According to r2SCAN meta-GGA, Th3P4 (space group I-43d) has a calculated density of 8.35 g/cm3, a signed distance to the hull of all other phases (positive above) of -97 meV atom⁻¹ and an atomization energy per atom of 6.11 eV per atom. In experiments on it, the density is 8.44 g/cm³ (cubic, 298 K).